DFT results

NaBa3YB3O9Cl (C2221) / r2SCAN meta-GGA / V/N 15.5 Å³ per atom
Ru3B4 (Immm) / r2SCAN meta-GGA / incompressibility 316 GPa
Cl2O3F4 (Pnma) / r2SCAN+rVV10 / heat of formation -0.46 eV/atom
W2NiCu (I-4m2) / r2SCAN meta-GGA / V/N 13.6 Å³ per atom
BiSr3O5 (P21/c) / r2SCAN meta-GGA / computed minimum direct band gap 2.16 eV
ZnCr2P2O8 (C2/c) / r2SCAN+U / heat of formation -2.21 eV/atom
AlAgCo6 (R-3m) / r2SCAN meta-GGA / V/N 12.1 Å³ per atom
PbCaO3 (Pnma) / G0W0 with the Wannier-Mott model (from r2SCAN) / energy of the lowest-lying direct excitonic state at the G₀W₀+BSE level 1.78 eV